Simulation summary

1. MgZn2O3 (Imm2): r2SCAN+rVV10 volume 11.7 Å³/atom
2. double perovskite barium zinc tungstate: G0W0 with the Bethe-Salpeter equation (from r2SCAN) calculated optical gap by G0W0 and the Bethe-Salpeter equation 3.91 eV, energy of the lowest direct exciton by G0W0 and the Bethe-Salpeter equation 3.97 eV, calculated binding energy of the exciton that the optical gap counts 0.90 eV